formula & theory & r²SCAN adhesion energy per unit area on aluminum (001) [J/m^2] \\
\hline
cubic double perovskite Ba2YBiO6 & DFT-r2SCAN & 0.96 \\